Computed values

compound  space group  theory  remark  highest magnetic moment on any atom [Bohr magnetons]  magnetization [T]  magnitude of the spin polarization at the Fermi level [%]  energy gain of the FM state over the most stable alternative spin configuration [meV per magnetic atom]
Co2Fe12P7  P-6, #174  DFT-r2SCAN  -  2.43  1.02  58  20
Nb12MnO11  I4/mmm, #139  DFT-r2SCAN  the magnetic order is undecided  1.10  0.04  0.00  -1
Nb3Ba3HO8  C2/m, #12  DFT-r2SCAN  -  0.37  0.00  0.00  -10
Zn2Co3Fe3  Amm2, #38  DFT-r2SCAN  -  2.95  1.64  35  189.6